Computed values

crystal & symmetry & case & theory & remark & result \\
\hline
one Li atom on free-standing monolayer 1H-MoSe2 with two neighbouring empty Se columns & - & - & RPBE on r²SCAN+rVV10 geometries & the same calculation in r2SCAN+rVV10 missed its lab check & binding energy (at its deepest site, against the free atom, positive if bound) 2.66 eV; energy relative to the free atom (at the transition state for passing through) -1.33 eV; energy relative to an adatom on the pristine sheet (at its deepest site) -1.58 eV; energy relative to an adatom on the pristine sheet (at the transition state for passing through) -0.25 eV \\
individual Ta atom on a free-standing 1H-MoTe$_2$ membrane with a single-atom Mo vacancy & - & - & HSE06+rVV10 on r²SCAN+rVV10 geometries & the same calculation in r2SCAN+rVV10 missed its lab check & binding energy (at its deepest site, against the free atom, positive if bound) 12.65 eV; energy relative to the free atom (at the transition state for passing through) -4.94 eV; energy relative to an adatom on the pristine sheet (at its deepest site) -10.24 eV; energy relative to an adatom on the pristine sheet (at the transition state for passing through) -2.53 eV \\
Cu & Fm$\bar{3}$m & substitutional-interstitial Mn-C pair (Mn on the Cu site), 108-site supercell, pair separation 4.05 Å, 1 common host neighbor, C coordinated by 6 Cu & PBEsol on rescaled r²SCAN geometries & not checked against measurements & binding energy (positive if they attract) 0.009 eV \\
Ag adatom on a free-standing 1H-WS$_2$ monolayer containing a single top-layer S vacancy & - & - & HSE06+rVV10 on r²SCAN+rVV10 geometries & the same calculation in r2SCAN+rVV10 missed its lab check & binding energy (at its deepest site, against the free atom, positive if bound) 2.35 eV; energy relative to the free atom (at the transition state for passing through) 4.82 eV; energy relative to an adatom on the pristine sheet (at its deepest site) -1.78 eV; energy relative to an adatom on the pristine sheet (at the transition state for passing through) 5.39 eV \\
one Mg atom on free-standing pristine monolayer GaSe & - & - & rev-vdW-DF2 on r²SCAN+rVV10 geometries & the same calculation in r2SCAN+rVV10 missed its lab check & binding energy (at its deepest site, against the free atom, positive if bound) 0.28 eV; energy relative to the free atom (at the transition state for passing through) 1.51 eV \\
Cd adatom on suspended graphene with a 5-7 tilt grain boundary (misorientation angle 21.8°) & - & - & rev-vdW-DF2 on r²SCAN+rVV10 geometries & the same calculation in r2SCAN+rVV10 missed its lab check & binding energy (at its deepest site, against the free atom, positive if bound) 0.14 eV; energy relative to the free atom (at the transition state for passing through) 9.46 eV; energy relative to an adatom on the pristine sheet (at its deepest site) 0.00 eV; energy relative to an adatom on the pristine sheet (at the transition state for passing through) 9.60 eV \\
one Pb atom on free-standing monolayer h-BN with a single B vacancy & - & - & RPBE on r²SCAN+rVV10 geometries & the same calculation in r2SCAN+rVV10 missed its lab check & binding energy (at its deepest site, against the free atom, positive if bound) 5.79 eV; energy relative to the free atom (at the transition state for passing through) -1.32 eV; energy relative to an adatom on the pristine sheet (at its deepest site) -5.78 eV; energy relative to an adatom on the pristine sheet (at the transition state for passing through) -1.30 eV \\
one Ru atom on unsupported monolayer h-BN with a four-atom pore (one N and its three neighbours missing) & - & - & HSE06+rVV10 on r²SCAN+rVV10 geometries & the same calculation in r2SCAN+rVV10 missed its lab check & binding energy (at its deepest site, against the free atom, positive if bound) 8.10 eV; energy relative to an adatom on the pristine sheet (at its deepest site) -7.30 eV \\